PET-OMat-S (machine-learned potential) gives Ge<sub>Si</sub> in Ti<sub>2</sub>VSi<sub>2</sub> (space group #127) (substituted fraction x = 1/12) a substitution energy of 0.39 eV. r2SCAN gives Cd<sub>Cr</sub> in MnCrF<sub>5</sub> (space group #15) (25% Cd doping) a lattice constant a of 8.638 Å, a lattice constant b of 6.325 Å, a lattice constant c of 7.495 Å, a mean distance from the doped site to its 6 nearest neighbours of 2.182 Å and a change in volume per atom of 2.337 %. r²SCAN+SOC predicts that In<sub>Ta</sub> in L12 TaRh<sub>3</sub> (substituted fraction x = 1/8) (remark: doubtful) has a substitution energy of 1.54 eV. SevenNet-l3i5 (machine-learned potential) gives Mn substituting for Fe in Ni3Fe (space group P63/mmc) (1 in 6) a substitution energy of -0.05 eV. PBEsol gives I<sub>Te</sub> in Sn<sub>3</sub>Te (space group #123) (substituted fraction x = 1/8) a substitution energy of 0.15 eV. HISS predicts that the (1 1 0) Mo<sub>3</sub>Cr<sub>4</sub> surface (space group #139) (film 8.4 angstroms in thickness) has a density of states within about 0.2 eV of the Fermi level of 0.566 states/eV per atom. r2SCAN predicts that TlCdInBr<sub>6</sub> (space group #149) has an electron effective mass of 0.93 m_e. HISS gives a neutral vanadium antisite on the In site (site 1 of 2) in ZnIn<sub>2</sub>VO<sub>6</sub> (space group #1) (30-atom simulation cell) (remark: doubtful) a computed widest gap near the Fermi level of 3.028 eV. PBEsol predicts that LiBi<sub>3</sub>O<sub>4</sub>At<sub>2</sub> (space group #38) has a volume of 21.1 Å³/atom. SevenNet-0 (machine-learned potential) predicts that a neutral Sn-on-Al antisite (4-fold site) in BaAl2Sn2 (space group P4/nmm) (30-atom cell, from the pure elements) (remark: doubtful: it relaxed to a cell whose proportions differ from the given one's by over 8%) has a formation energy of -0.25 eV. rVV10 predicts that 4Hb-TaSe<sub>2</sub> has a density of states within about 0.4 eV of the Fermi level of 0.584 states/eV per atom. PBEsol predicts that P substituting for S in KAuCdS2 (space group P2/c) (1 in 12) has a net spin moment of the cell of 1 μB and a largest spin moment on one atom of 0.271 μB. PBEsol gives Cd<sub>Al</sub> in BiAlO<sub>3</sub> (space group #99) (substituted fraction x = 1/8) (remark: doubtful: the moment doesn't fit the electron count, so bands are partly filled on this k-mesh) a net spin moment of the cell of 0.521 μB and a largest spin moment on one atom of 0.043 μB. PBEsol gives Au<sub>3</sub>InSbBi (space group #11) a density of states within about 0.4 eV of the Fermi level of 0.426 states/eV per atom, a shear modulus (Hill average) of 15.42 GPa, a Young's modulus (Hill average) of 43.41 GPa, a Poisson's ratio (Hill average) of 0.408, a longitudinal speed of sound in a polycrystal of 2.778 km/s and a transverse speed of sound in a polycrystal of 1.095 km/s. PBEsol gives Li substituting for Mg in MgZnSiO4 (space group Pmc21) (1 in 4) a net spin moment of the cell of 1 μB and a largest spin moment on one atom of 0.173 μB. vdW-DF2 gives a two-dimensional structure of HfTeSe<sub>4</sub> (space group #10) (1 layer thick) an electron effective mass of 0.16 m_e. HSE06+D3(BJ) predicts that BiSbSe3 (space group Pmn21) has a computed band gap of 1.24 eV. MACE-MPA-0 (machine-learned potential) gives Si substituting for Al (site 2 of 5) in In3Al5PAs7 (space group Cm) (1 in 15) a substitution energy of 1.28 eV. HISS predicts that the (10-10) Mg<sub>3</sub>RuPd<sub>2</sub>Sn<sub>3</sub> surface (space group #189) (film 19.7 angstroms in thickness) has a computed band gap of 0.00 eV. PBEsol predicts that neutral Ni<sub>Si</sub> in CeNi<sub>9</sub>Si<sub>2</sub> (space group #141) (24-atom simulation cell) has a density of states within about 0.4 eV of the Fermi level of 1.387 states/eV per atom. PBEsol gives MgVCo<sub>2</sub> (space group #123) a volume of 12.5 Å³/atom. r²SCAN+SOC predicts that neutral V<sub>N</sub> in Sr<sub>2</sub>PtNSb (space group #123) (30-atom simulation cell) has a density of states within about 0.4 eV of the Fermi level of 0.349 states/eV per atom. HSE06 predicts that the (1 1 0) CdSn<sub>4</sub>Se<sub>5</sub> surface (space group #87) (film 13.2 angstroms in thickness) has a computed band gap of 0.94 eV. SevenNet-0 (machine-learned potential) gives MgRuIn<sub>2</sub> (space group #63) a volume of 20.1 Å³/atom.